Computed values

## (001) GeSi2 surface [No. 12], 10.0 Å layer with hydrogen surface passivation
PBE0@PBE results
theoretical band gap: 2.6 eV

## Na2TaNbO6 [R3m]
HSE06@PBE results
theoretical band gap: 4.2 eV

## HgP4 [P21/c], (010) surface, 10.4 Å film
HSE06@PBE results
theoretical band gap: 1.1 eV

## (100) TaNbCTe surface [No. 44], 6.4 Å thick film
vdW-DF-cx results
theoretical band gap: 0.0 eV

## ZrMo2S6 [No. 8]
PBE+D3(BJ) results
theoretical band gap: 0.0 eV

## (010) InAlN2 surface [No. 33], 10.0 Å thick film
r2SCAN results
theoretical band gap: 1.6 eV
measured: Al0.5In0.5N (alloy, wurtzite, P63mc): optical gap 2.56 eV (film, sputtered on sapphire, degenerate n-type 10^20-10^21 cm-3, Burstein-Moss shifted)

## PbGe2Si9C12 [P3m1]
PW91 results
theoretical band gap: 1.6 eV

## L11 PtAg [R-3m]
PBEsol results
theoretical band gap: 0.0 eV

## (11-20) InAl2Sb3 surface [No. 156], 8.9 Å thick film
SCAN results
theoretical band gap: 1.0 eV

## InGa4P5 [Cm], (010) surface, 7.8 Å film
LDA results
theoretical band gap: 1.2 eV

## MgZnBr4 [C2/m], sheet, 1 layer
LDA results
theoretical band gap: 3.3 eV

## (10-10) wurtzite SiGe surface [No. 186], 16.9 Å layer with hydrogen surface passivation
PBE results
theoretical band gap: 0.6 eV
measured: Si0.5Ge0.5 (alloy, amorphous): optical gap 1.43 eV (film, hydrogenated a-Si,Ge:H, about 50 at.% Ge, magnetron sputtered, Tauc plot)